First-principles data

Compound	Symmetry	Case	Method	Remark	Result	experiment
hexagonal SrZnOTe	P63mc, no. 186	-	r²SCAN+D3(BJ)-ATM	-	average high-frequency dielectric constant 5.454; direction-averaged n(0) 2.335; birefringence n∥ − n⊥ relative to the optic axis -0.307	-
orthorhombic BaInSi2Ge	Imm2, no. 44	lattice parameters set to BaInGa2Ge values	HSE06	-	calculated band gap 0.00 eV	-
trigonal CdZn3S4	P3m1, no. 156	-	r²SCAN	without LO-TO splitting	highest Γ-point phonon frequency 344 1/cm	-
tetragonal MnCo3Al2	P4/mmm, no. 123	-	TASK	-	N(E) within ~0.4 eV of EF 0.638 states/eV per atom; spin polarization near EF -20.26 %; largest local spin magnetic moment μ_spin 3.529 μB	-
cubic LaAu4Sb	F-43m, no. 216	-	PBEsol	-	crystal density 13.82 g/cm^3; average nearest-neighbour interatomic distance 2.974 Å; cell length a 7.958 Å; mean distance d_avg of the 16 nearest atoms from the La site 3.336 Å	-
tetragonal SrZn2GaSi	I4mm, no. 107	-	PET-OMat-S (machine-learned potential)	-	lowest optical phonon frequency at Γ (imaginary shown as negative) 74.15 1/cm	-
orthorhombic CsMgAuSe2	Cmme, no. 67	-	r²SCAN	-	lowest optical phonon frequency at Γ (imaginary shown as negative) 32.76 1/cm; average high-frequency dielectric constant 4.658; direction-averaged n(0) 2.158	-
tetragonal YPd5Ga	P4/mmm, no. 123	lattice parameters set to YPd5Si values	PBEsol	-	N(E) within ~0.2 eV of EF 0.384 states/eV per atom	-
trigonal GaAl5N3P3	P3m1, no. 156	-	LDA	-	calculated band gap 0.00 eV	-
LaLuO3	Pmn21	-	PBEsol	-	average high-frequency dielectric constant 5.120; direction-averaged n(0) 2.263	-
monoclinic Pt4Pd3Au5	Cm, no. 8	-	r²SCAN+SOC	-	N(E) within ~0.4 eV of EF 0.814 states/eV per atom	-
monoclinic RhAs2	P21/c, no. 14	-	PBEsol	without LO-TO splitting	highest Γ-point phonon frequency 299 1/cm	-
tetragonal SrCaGaSbO6	I-4, no. 82	-	r²SCAN	doubtful	direction-averaged hole mass mh (harmonic mean) 1.448 m_e	-
tetragonal V3Al	P4/mmm, no. 123	-	PBEsol	-	N(E) within ~0.2 eV of EF 0.731 states/eV per atom; mean carrier speed at the Fermi energy 2.890 10⁵ m/s; free-carrier plasma energy averaged over all directions 3.794 eV; bare in-plane plasma frequency ωp,ab 4.215 eV; Drude plasma energy ħω_p along the c axis 2.765 eV; (ρλ)_avg over directions 11.69 10⁻¹⁶ Ω m²	-
trigonal Mg2Rh	P-3m1, no. 164	-	MS1	-	ΔHf -0.35 eV/atom	-
InGa4N5	I-4m2	-	PBEsol	-	bulk modulus B 176 GPa	-
monoclinic AlSCl	P21/m, no. 11	-	r²SCAN+D3(BJ)	-	V/N 24.1 Å³ per atom	-
Mg2Zr2Li	I4/mmm	-	OFR2	-	calculated band gap 0.00 eV	-
Ti2PtSi2	P4/mbm	-	PET-OMat-S (machine-learned potential)	-	Hill-averaged shear modulus GH 89.99 GPa; E_VRH 227.8 GPa; second-order elastic constant C11 300.6 GPa; second-order elastic constant C12 121.5 GPa; second-order elastic constant C13 110.4 GPa; second-order elastic constant C33 203.7 GPa	-
monoclinic Zn2Ge2PAs3	C2, no. 5	-	PBEsol+SOC	-	calculated band gap 0.39 eV	-
tetragonal Ti2InGa	P4/mmm, no. 123	lattice parameters set to Ti2InAl values	PBEsol	-	ρph(300 K) in the ab plane 14.93 μΩ·cm; phonon-limited resistivity along the c axis at 300 K 69.54 μΩ·cm; e-ph coupling constant 0.313; electronic mean free path ℓ at 300 K 6.424 nm	-
monoclinic Li2AlIrO4	P2/m, no. 10	+2% biaxial strain parallel to (100), zero out-of-plane strain	r²SCAN	-	total energy per atom referenced to zero strain 9.832 meV per atom; mean in-plane stress (negative in compression) 8.504 GPa	-
rhombohedral In2Ga2AlN5	R3m, no. 160	-	HSE06	-	V/N 12.8 Å³ per atom	-
tetragonal YLuVAsO8	I-4m2, no. 119	-	r²SCAN	-	V/N 12.9 Å³ per atom	-
rhombohedral C3Si4Ge7	R3m, no. 160	-	PET-MAD-S 1.6 (machine-learned potential)	-	second-order elastic constant C44 54.93 GPa; polycrystalline Poisson's ratio ν (Hill average) 0.244; Vickers hardness HV from an empirical formula 9.366 GPa; speed of sound (longitudinal, polycrystalline) 6.357 km/s; polycrystalline transverse sound velocity 3.700 km/s; elastic Debye temperature θD 473.5 K	-
In3Ga2Sb5	I-4m2	-	PBEsol	-	bulk modulus B 46 GPa	-
ScInN2	I41/amd	+0.75% biaxial strain in the (001) plane	MN15	-	calculated band gap 4.03 eV	-
tetragonal BaGa3Mg	I4mm, no. 107	-	PET-OMAD-S (machine-learned potential)	-	ΔHf -0.34 eV/atom	-
orthorhombic Ag2In	Cmcm, no. 63	-	HSE06	-	calculated band gap 0.00 eV	-
rock-salt BaO	Fm-3m, no. 225	[001], [110] shear strain component = +4.5%	DD-PBE0	doubtful: differences from other cells or methods may come from unequal k-meshes, smearings or other settings	calculated band gap 3.93 eV	unstrained BaO (Fm-3m): band gap = 3.8 eV
tetragonal RbAgC2	P4/mmm, no. 123	-	optB86b-vdW	-	ΔHf 0.35 eV/atom	-
CaRh2TlPb	I4mm	at 5 GPa	optB86b-vdW	-	N(E) within ~0.2 eV of EF 0.432 states/eV per atom	-